First-principles data

| compound | case | functional | remark | result |
|---|---|---|---|---|
| glassy SiO₂ | reaction Si-O + CH3OH → Si-OCH3 + H-O of one molecule with one Si-O bond, one bond selected for low E_TS, r = 1.63 Å, CN(attacked Si) = 4 O, CN(leaving O) = 2 Si, θ(Si–O–Si) = 125° | r2SCAN on r2SCAN+rVV10 geometries | barely checked against measurements; a learned potential made the glass; probably about 0.2 eV too low, to judge by coupled cluster on molecules | E_TS (vs. free gas + empty glass) 0.58 eV; ΔE‡ relative to the molecule's lowest minimum beside the bond 0.48 eV |
| non-crystalline InGaZnO₄ | O atom (bonded to 1 In, 1 Ga and 2 Zn; 3.48 Å from the defect) at an O vacancy holding one H (charge +1; as H on metal; the missing O was bonded to 1 In and 3 Zn; nearest metals Zn at 1.9 Å, Zn at 2.0 Å, In at 2.0 Å, Zn at 2.8 Å and Zn at 3.3 Å) | HSE06 on r2SCAN geometries | such values missed their lab check; a learned potential made the glass; includes a lasting rearrangement of the glass | ¹⁷O quadrupolar coupling constant C_Q -3.12 MHz |